rhombohedral RbPt₄O₈ (space group #166)
functional: r²SCAN
saturation magnetisation μ_0M_s: 0.051 T
spin polarization at the Fermi level: 100 %

monoclinic CsMnFe₂Br₈ (space group #8)
functional: r²SCAN+U+rVV10
saturation magnetisation μ_0M_s: 0.12 T

MnTiSe4 (space group C2/m)
functional: r²SCAN+rVV10
saturation magnetisation μ_0M_s: 0.27 T
spin polarization at the Fermi level: 67 %

V3WRu2 (space group P4/mmm)
functional: r²SCAN
saturation magnetisation μ_0M_s: 0.094 T
spin polarization at the Fermi level: 54 %